First-principles data

Calculations on a C atom (bonded to H and 2 C, and to Pt of the surface) of intact adsorbed hexafluoroacetylacetone (enol) on bare (111)-oriented platinum surface (θ = 0.94 nm⁻²) with r2SCAN+rVV10 yield a r(C-H) of 1.09 Å, a length of the shortest carbon–carbon bond of 1.43 Å, a maximum C–C bond length of 1.49 Å, a C(adsorbate)-Pt(surface) bond distance of 2.16 Å and a height above the topmost non-hydrogen atom of the adsorbate-free surface of 2.2 Å.
With r2SCAN+rVV10, we obtain for the band of the Mo-O stretch of O bonded to Ge and Mo (one mode per cell) at the reacting site after the step MoO2Cl2 → MoO2Cl* + Cl* on bare Ge(100), with buckled dimers (p(2×2)) (1.3 nm² cell) (remark: not checked against measurements; the product may have lower forms) a per-cell infrared absorption intensity for light polarized normal to the surface of 0.0 km/mol.
Calculations on the C_Zn defect in ordered Mg0.5Zn0.5Se (P-4m2, #115) (atomically ordered alloy) with HSE06 hybrid DFT yield a C–Se nearest-neighbour bond length for charge +2 of 2.03 Å, an off-center distance of the C dopant, charge state +2 of 0.01 Å, a C–Se nearest-neighbour bond length for charge +1 of 1.92 Å, an off-center distance of the C dopant, charge state +1 of 0.65 Å, a C–Se nearest-neighbour bond length for charge -1 of 1.98 Å and an off-center distance of the C dopant, charge state -1 of 1.67 Å.
With r2SCAN+rVV10, we obtain for a single adatom of Mo at a step of type A (square microfacet) on Zn(0001) (remark: this method missed its lab check on barriers; the adatom is metastable, as it's lower once it enters or rearranges the surface; the adatom is partly embedded, or the surface buckles under it; probably depends on the cell's size; functionals disagree on its spin) an activation energy for adatom hopping along the foot of the step of 0.481 eV.
Calculations on grain boundary diffusion of N along the Σ5 (310)[001] symmetric tilt grain boundary in fcc Rh with RPBE (remark: the same calculation in r2SCAN missed its lab check) yield a [001] diffusion activation energy, migration plus any defect formation of 0.55 eV, a [1-30] diffusion activation energy, migration plus any defect formation of 0.87 eV, a minimum activation energy over directions, referenced to bulk diffusion of -0.58 eV and a Q_gb,min − Q_bulk + E_seg of -1.76 eV.
With HSE06 hybrid DFT, we obtain for a Hf atom (bonded to 6 O at 2.00 to 2.33 Å; 2.2 Å from the defect's centre; at the interface) at an O vacancy (charge +2; 0.1 Å into the amorphous HfO2 from the interface) in a stack of a-HfO2-coated a-In3GaZn2O8 (remark: one small model of the interface; includes a wider rearrangement of the stack; atoms move off their sites) a ground-state intrinsic atomic orbital charge q_IAO of Hf of 1.58 e.
With B3LYP-D4/C-PCM, we obtain for the second reaction intermediate for hydrolysing the Si–O bond of SiF3–OSiH3 (a cluster representing SiO2) under acid conditions with H3O⁺ in water (4 further explicit waters, etchant at 1 mol/L, associative path; at this point: adduct) a length of the Si–O bond to the leaving group of 1.836 Å.
Calculations on the gas-phase dissociative ionization e⁻ + Cr(CO)4(NMe3) → Cr(CO)3(NMe3)⁺ + CO + 2 e⁻ with B2GP-PLYP-D3(BJ)//ωB97X-D3(BJ) (remark: not checked against measurements; a ground state's spin is unsure) yield a 0 K thermochemical limit for the reaction of 8.90 eV.
Calculations on the N_C-N_C associate in diamond (C) (charge +1, spin 1/2, about D3d symmetry, nucleus: C with 4 C at 1.54 Å, 4.85 Å from the atom with the most spin, mean of 6 alike) with PBEsol on HSE06 geometries yield a ¹³C isotropic hyperfine parameter a_iso of 1.78 MHz, a b(¹³C) (where A∥ = a + 2b) of 0.21 MHz and an integrated spin magnetization in the atom's Voronoi volume of 0.002 electrons.
Calculations on Bi on Al's site in CuAl2 (I4/mcm) with r2SCAN meta-GGA (remark: not checked against measurements) yield a solution energy of Bi relative to bulk Bi and bulk Al of 1.68 eV.
Calculations on the etch step (*Ge)2(*SiH)Ge• + IF5(g) → (*Ge)2(*SiH)GeF + IF4(g) (the dangling bond taking F from IF5) on Si0.5Ge0.5(100)-(2×1):H (one H per dimer atom) (1.22 nm² surface cell) with r2SCAN+rVV10 (remark: one random arrangement of the alloy) yield a difference in outward supercell dipole between the transition state and the starting surface (TS minus surface) of -0.02 e Å, a Hirshfeld (stockholder) charge of the reacting germanium atom in the activated complex of 0.06 e, a Hirshfeld (stockholder) charge of the reacting iodine atom in the activated complex of 0.91 e and a Hirshfeld (stockholder) charge of the reacting fluorine atom in the activated complex of -0.16 e.
Calculations on gaseous NbCl5(NMe3) (name: pentachloro(trimethylamine)niobium) with ωB97M-V//ωB97X-D3(BJ) yield a negative of the cation's reorganisation energy from the neutral geometry (cation fragments into a loose complex) of -2.09 eV and a change in anion energy upon geometry optimization from the neutral structure of -0.39 eV.
Calculations on a recoiling Ga atom in GaN (P6_3mc, #186) (wurtzite, coordinated by 4 N, 192-atom supercell at 0 K, recoil direction about 3° from [10-10] and 59° from the direction to a bonded neighbor, impact parameter 0.6 Å with the N atom 3.7 Å ahead, single trajectory at a recoil energy of 51.4 eV) with r2SCAN meta-GGA (remark: not checked against measurements) yield a stored energy of the relaxed damage of 16.42 eV.
Calculations on SiH3I(ads) → SiH3(ads) + I(ads) on Si-terminated Mo5Si3(110) with optB88-vdW//rev-vdW-DF2 (remark: not checked against measurements) yield a reaction energy for separately adsorbed reactants and products of -1.28 eV.
Calculations on an O atom (bonded to 1 Si at 1.56 Å and 1 Hf at 2.01 Å with an angle of 126°; 5.9 Å from the defect's centre; 0.1 Å into the amorphous HfO2 from the SiO2/HfO2 interface nearest the channel's upper face) at an O vacancy (charge 0; 0.9 Å into the amorphous SiO2 from the SiO2/HfO2 interface nearest the channel's upper face) in a stack of HfO2/SiO2/Si(001) with PBEsol ΔSCF on HSE06 geometries (remark: atoms' shifts narrowly missed their lab check; one small model of the interface; includes a wider rearrangement of the stack; its carriers may lie in a trap of the stack's own; atoms move off their sites; a lower structure may be missing; includes this model's interface dipole) yield a ΔBE of O 1s (reference: mean line inside the a-SiO2 on top of the channel, defect absent) of -1.48 eV, an initial-state part of the O 1s shift relative to the mean line inside the amorphous SiO2 on the channel's upper face without the defect of -1.04 eV and a final-state (screening) part of the O 1s shift relative to the mean line inside the amorphous SiO2 on the channel's upper face without the defect of -0.44 eV.
With r2SCAN meta-GGA, we obtain for the Fe_i defect in CuAu-ordered Ga0.5Al0.5As (atomically ordered alloy) a Fe–As nearest-neighbour bond length for charge +2 of 2.44 Å, a Fe–Ga nearest-neighbour bond length for charge +1 of 2.52 Å and a Fe–Ga nearest-neighbour bond length for charge 0 of 2.47 Å.